Simulation summary

Task: estimate the r2SCAN+rVV10 result for K3BS3 (space group P21/c) (at 300 K).
Answer: lattice thermal conductivity 0.62 W/(m K), isotopically pure lattice thermal conductivity 0.62 W/(m K), lattice thermal conductivity in 100 nm grains 0.59 W/(m K), lattice thermal diffusivity 0.43 mm²/s, isochoric heat capacity 1.43 MJ/(m³ K) and heat capacity weighted anharmonic linewidth percent of frequency 6.2